Calculated properties

Compound, Space group, Case, Theory, Remark, Result
chd* → cyclo[CH₂CHCHCHCHCH]* + H* over rhodium (111) precovered with 6.0 chlorine atoms per nm², -, "1.01 nm² cell, chd: 1,3-cyclohexadiene", RPBE//rev-vdW-DF2, "the layer rearranges into a higher form than its reference, and a lower one may exist; the reactant is unbound in this method, so this means little", forward activation barrier from the adsorbed reactant 0.43 eV
bare (010)-oriented β-Ga₂O₃ surface, -, "Si atom (in F3Si; bonded to 3 F, and to O of the surface) of reacted SiF4 (split into F3Si (on Ga and O) and F (on Ga)), adsorbate coverage of 0.73 per nm²", PBEsol ΔSCF on r2SCAN+rVV10 geometries, "its lab check passed, but had no case like this; the surface is metastable, as it has a lower form; other products may be lower", "Si 2p3/2 core ionization energy (relative to the vacuum level of the surface with no adsorbate, calibrated using one experimental peak) 109.94 eV"
gas-phase protolysis Pt(CH3)2CpI + HI → Pt(CH3)CpI2 + CH4, -, -, PBE0-D3(BJ)//ωB97X-D3(BJ), the same calculation in ωB97M-V missed its lab check on activation energies, "TS enthalpy at 298 K relative to separated reactants (singlet pathway, step 1 of 2) 91.3 kJ/mol"
"amorphous multicomponent oxide with In, Ga and Zn cations in a mole ratio of 1:1:2", -, "O atom (bonded to 1 In, 1 Ga and 1 Zn; 3.41 Å from the defect) at an O vacancy holding two H (charge +2; as one H on metal and a hydroxyl; the missing O was bonded to 1 Ga and 2 Zn; nearest metals Ga at 1.9 Å, Zn at 2.0 Å, Zn at 2.5 Å, Ga at 3.3 Å and Zn at 3.4 Å)", r2SCAN, "not checked against measurements; a learned potential made the glass; without the cell's charged background, about 0.2 eV higher per unit of positive charge; with the core hole its sign may differ", initial-state O 1s core-level binding energy shift relative to the O average in the defect-free film 0.39 eV; initial-state O 1s core-level shift (CLS) from the same atom's binding energy in the pristine structure 0.17 eV
a single Ag adatom on Ag(110), -, -, RPBE, the same calculation in r2SCAN+rVV10 missed its lab check on barriers, "adatom migration barrier for hopping in the most favourable direction 0.235 eV; hopping barrier in the direction with the second-lowest diffusion barrier 0.731 eV; adatom–surface atom exchange barrier, Eex 0.249 eV"
zircon-type ZrSiO₄, -, "point defect P_Si, μ_tot(q = 0) = 1 μB, μ_tot(q = -1) = 0 μB, q = 0 in a metastable atomic configuration", HSE06, "one charge is never the lowest (negative U); it has rearranged away from the named sites; one vibration describes it poorly; such barriers missed their lab check, and real ones can be far lower", "classical thermal barrier for electron capture from the 1D configuration-coordinate model, starting charge state 0 0.06 eV; activation barrier for capture of an electron at charge 0, Marcus model 0.04 eV; classical hole capture barrier at charge -1 from the configuration coordinate diagram 1.23 eV; Marcus barrier height for hole trapping at the defect with charge -1 0.44 eV"
bare (110) surface of rutile TiO₂, -, "surface Ti atom (bonded to 5 O, and to N of the adsorbate; 1.0 Å below the adsorbate-free surface's top heavy atom) beside the adsorbed product of the step NH3 → NH2* + H* (NH3 dissociates at a bond to H), adsorbate coverage of 0.87 per nm²", r2SCAN ΔSCF on r2SCAN+rVV10 geometries, "its calibration, in a metal, may not carry over; the product may have lower forms; less sure, as electrons probably drifted into a level that the hole pulls down; less sure for a transition metal in a compound", "Ti 2p3/2 core ionization energy (relative to the vacuum level of the surface with no adsorbate, calibrated using one experimental peak) 463.82 eV"
(001)Si/Si₃N₄ structure, -, Si atom (bonded to 1 N at 1.78 Å and 2 Si at 2.29 to 2.40 Å; 2.8 Å from the defect's centre; 1.2 Å into the Si from the interface) at an N vacancy with added 2 F (charge 0; spin moment 1 μB; at the interface) in a stack, HSE06, one small model of the interface, ground-state IAO charge of Si 0.39 e
uncovered (0001) face of ruthenium, -, "band of the Si-F stretch of F bonded to Ru and Si (mixed with the Si-F stretch of F bonded to Si; one mode per cell) at the reacting site before the step F* + SiF3* → SiF4 (earlier: SiF4 dissociates at its bond to F), 1.0 nm² supercell", rev-vdW-DF2, not checked against measurements, "integrated IR absorption intensity per cell, polarised along the surface normal 21 km/mol"
cubic Y2O3, Ia-3, "vacancy of Y, on the Y site with 6 O neighbours at a mean 2.28 Å, net spin 0 μB at charge -1 and 1 μB at charge -2, in a metastable form at charge -1", HSE06, "one charge is never the lowest (negative U); a lower electronic state was found; one charge would lose its carrier to a band; the host also self-traps holes; such barriers missed their lab check, and real ones can be far lower", classical hole capture barrier at charge -2 from the configuration coordinate diagram 0.24 eV; Marcus barrier height for hole trapping at the defect with charge -2 0.23 eV
(101) surface of α-cristobalite SiO₂ with 4.9 Q³ silanols per nm², -, "reaction O-H* + SiF4 → O-SiF3* + HF (first ligand exchange), 1.63 nm² surface cell", HSE06-D3(BJ)//r2SCAN+rVV10, not checked against measurements, E(pre-reaction complex) − E(surface) − E(gas-phase reactant) -0.31 eV; E(separated products) − E(separated reactants) -0.01 eV; E(separated products) − E(separated reactants) at the best site found -0.05 eV; reaction energy from isolated reactants to adsorbed products (before desorption) -0.33 eV; energy cost of releasing the product molecule from the surface into the gas phase 0.32 eV
W thermal ALD on W(110) with W(C₆H₆)₂ as the precursor and CH₃CH(CH₃)OH as the co-reactant, -, "doses: 10 Pa for 2 s then 100 Pa for 10 s, with 5 s purges", a mean-field microkinetic model on optB88-vdW//rev-vdW-DF2 (worse than guessing on published processes), "this model missed its lab check; the model has no sink for the precursor's carbon, so any that stays limits growth; no growth of W, with solid C favoured; that may be false, as this functional puts deposition too far uphill", net W GPC at 200 °C 0.00 atoms/nm²; net W GPC at 300 °C 0.00 atoms/nm²; net W GPC at 400 °C 0.00 atoms/nm²
the gas-phase oxidative addition Rh(CH2CHCH2)(CO)2 + H2S → RhH(CH2CHCH2)(SH)(CO)2, -, -, ωB97X-D3(BJ), "a species has a lower, rearranged form; the path may end in a higher isomer of the product", "d(S–H) of the broken bond in the product 4.02 Å; MBO(S···H) for the cleaved bond in the product 0.07; r(Rh–S) for the bond formed in the product 2.45 Å; Rh-S Mayer BO (bond formed, product) 0.87; r(Rh–H) for the bond formed in the product 1.57 Å; Rh-H Mayer BO (bond formed, product) 0.80"
amorphous ternary oxide containing indium and gallium in a mole ratio of 2 to 1, -, "O atom (bonded to 3 In; 3.89 Å from the defect) at interstitial H (charge -1; as H on metal; nearest metals In at 1.8 Å, In at 2.0 Å, In at 2.1 Å, Ga at 3.2 Å and In at 3.5 Å)", r2SCAN, such values missed their lab check; a learned potential made the glass; usually not the lowest form at this charge, ¹⁷O QCC (C_Q) 4.99 MHz; quadrupole asymmetry parameter η 0.51
MgAl2O4 spinel, Fd-3m, Ta on Al's site, DD-RSH-CAM, "spin-orbit coupling matters here, and is left out; less sure for a partly filled d or f shell; the host's gap may be too wide", (2+/+) defect level above the top of the valence band 5.41 eV; (2+/+) defect level below the bottom of the conduction band 3.82 eV; (+/0) defect level above the top of the valence band 6.57 eV; donor ionization energy (+/0) 2.67 eV; acceptor ionization energy (0/-) 7.62 eV; (0/-) defect level below the bottom of the conduction band 1.61 eV
Ru(0001)/bcc Ta(110) CSL heterointerface containing In, -, "Γ = 1/0.76 atoms/nm², 6:5 interface supercell, twisted by 19.5°, Ta lattice strained 0.2% and -1.8%", PBEsol, "the same calculation in r2SCAN missed its lab check; an idealized interface, with no sites tried inside the Ta; the conductor would break within itself first", "Rice-Wang strengthening energy per solute atom (positive = strengthening, negative = embrittling), solute remaining on the Ru surface -2.04 eV"